Calculated properties

Compound  Space group  System  Method  E_vac − E_CBM [eV]
Br2Po2Th  No. 12  (001) face, 13.5 Å slab  HSE06  5.03